r2SCAN+rVV10 gives KNaAgP (P21/m) a Vzz(K) of -1.21 ×10²¹ V/m², a K-site field-gradient asymmetry parameter of 0.66, a K NQCC (absolute value) of 1.77 MHz, a highest ν_NQR(K) of 0.945 MHz, a Vzz(Na) of -0.59 ×10²¹ V/m² and a Na-site field-gradient asymmetry parameter of 0.99. r2SCAN+rVV10 gives TaNSe (R-3m) a Vzz(Ta) of -4.91 ×10²¹ V/m², a Ta-site field-gradient asymmetry parameter of 0.00, a Ta NQCC (absolute value) of 377 MHz, a highest ν_NQR(Ta) of 80.7 MHz, a Vzz(N) of -1.01 ×10²¹ V/m² and a N-site field-gradient asymmetry parameter of 0.00. r2SCAN+U+rVV10 gives C6H24Ba2N2NiO24 (P-1) a Vzz(Ba) of -2.84 ×10²¹ V/m², a Ba-site field-gradient asymmetry parameter of 0.34, a Ba NQCC (absolute value) of 16.2 MHz, a highest ν_NQR(Ba) of 8.26 MHz, a Vzz(Ni) of -2.67 ×10²¹ V/m² and a Ni-site field-gradient asymmetry parameter of 0.61. r2SCAN predicts that Pd3Sn2Sb (Cmcm) has a Vzz(Sn) of 4.81 ×10²¹ V/m², a Sn-site field-gradient asymmetry parameter of 0.54, a Vzz(Sb) of 2.76 ×10²¹ V/m², a Sb-site field-gradient asymmetry parameter of 0.29, a Sb NQCC (absolute value) of 36.3 MHz and a highest ν_NQR(Sb) of 10.7 MHz. r2SCAN gives RbK2CdF5 (Immm) a Vzz(Rb) of 3.62 ×10²¹ V/m², a Rb-site field-gradient asymmetry parameter of 0.56, a Rb NQCC (absolute value) of 11.7 MHz, a highest ν_NQR(Rb) of 6.14 MHz, a Vzz(K) of -2.15 ×10²¹ V/m² and a K-site field-gradient asymmetry parameter of 0.43. r2SCAN+rVV10 gives HgTcO4Cl (C2/m) a Vzz(Tc) of 2.56 ×10²¹ V/m², a Tc-site field-gradient asymmetry parameter of 0.08, a Tc NQCC (absolute value) of 7.97 MHz, a highest ν_NQR(Tc) of 1.33 MHz, a Vzz(Cl) of 23.8 ×10²¹ V/m² and a Cl-site field-gradient asymmetry parameter of 0.19. r2SCAN+rVV10 gives Ca3AuSb (P21/m) a Vzz(Sb) of -9.46 ×10²¹ V/m², a Sb-site field-gradient asymmetry parameter of 0.76, a Sb NQCC (absolute value) of 124 MHz and a highest ν_NQR(Sb) of 34.2 MHz. r2SCAN gives Ru2TaSn (I4/mmm) a Vzz(Ru) of -0.32 ×10²¹ V/m², a Ru-site field-gradient asymmetry parameter of 0.00, a Ru NQCC (absolute value) of 3.51 MHz, a highest ν_NQR(Ru) of 1.05 MHz, a Vzz(Ta) of -0.99 ×10²¹ V/m² and a Ta-site field-gradient asymmetry parameter of 0.00. r2SCAN gives CaNb2O6 (Pbam) a Vzz(Ca) of 5.10 ×10²¹ V/m², a Ca-site field-gradient asymmetry parameter of 0.06, a Ca NQCC (absolute value) of 5.03 MHz, a highest ν_NQR(Ca) of 1.08 MHz, a Vzz(Nb) of 5.37 ×10²¹ V/m² and a Nb-site field-gradient asymmetry parameter of 0.80. r2SCAN predicts that Ba3Zn9In2 (Immm) has a Vzz(In) of -2.01 ×10²¹ V/m², an In-site field-gradient asymmetry parameter of 0.91, an In NQCC (absolute value) of 37.5 MHz and a highest ν_NQR(In) of 5.81 MHz. r2SCAN+rVV10 predicts that BaSiAs2 (I-42d) has a Vzz(As) of 15.0 ×10²¹ V/m², an As-site field-gradient asymmetry parameter of 0.71, an As NQCC (absolute value) of 113 MHz and a highest ν_NQR(As) of 60.9 MHz. r2SCAN predicts that La2Ru2Zn2C (C2/m) has a Vzz(La) of 7.29 ×10²¹ V/m², a La-site field-gradient asymmetry parameter of 0.44, a La NQCC (absolute value) of 36.3 MHz, a highest ν_NQR(La) of 7.63 MHz, a Vzz(Ru) of 3.30 ×10²¹ V/m² and a Ru-site field-gradient asymmetry parameter of 0.88.